Computed values

strained cells' stresses (r2SCAN+rVV10) gives Sr4Se3S (R-3m) a longitudinal modulus, as AMSET was given it of 91 GPa.
r2SCAN+rVV10 predicts that InAs2Te (P4/mmm, no. 123) has a bulk modulus of 69 GPa.